Relaxed structures from a DFT study of a free-standing 0.21 nm thick (01-12) film of Pt2Al3 (P-3m1); 3 atomic layers

They can include metastable forms, forms that only their symmetry keeps from distorting, and reference structures, such as a clean host or a free molecule. Many lattices were held, and may come from another functional.

A film (3 Al and 2 Pt atoms), relaxed in PBEsol:
5
Lattice="4.2083 0 0 0 8.9475 0 0 0 15.2" pbc="T T F"
Al 2.104 0.286 7.627
Pt 0 1.571 7.62
Al 2.104 2.969 7.6
Pt 0 4.367 7.58
Al 2.104 5.652 7.573

A film (3 Al and 2 Pt atoms), relaxed in r2SCAN:
5
Lattice="4.2083 0 0 0 8.9475 0 0 0 15.2" pbc="T T F"
Al 2.104 0.277 7.621
Pt 0 1.57 7.615
Al 2.104 2.969 7.6
Pt 0 4.368 7.585
Al 2.104 5.661 7.579
